DFT results

At the r²SCAN level, N on S's site next to Ta on Mo's site in 2H-MoS2 [P63/mmc] (2H polytype, at the measured lattice, charge -1, Cs symmetry) shows a mean N–Mo distance (defect N to 2 Mo neighbours) of 2.008 Å and a net integrated spin magnetization of 1 μ_B.